DFT results

At the DFT-HSE06 level, tetragonal Y4IrAg3 (space group P4/mmm) shows an electronic density of states near the Fermi level (within about 0.2 eV) of 0.629 states/eV per atom.

According to SOGGA, the orthorhombic Rh6CuAl5(010) surface (space group Cmmm) (slab thickness = 6.3 Å) has an electronic density of states near the Fermi level (within about 0.2 eV) of 0.614 states/eV per atom.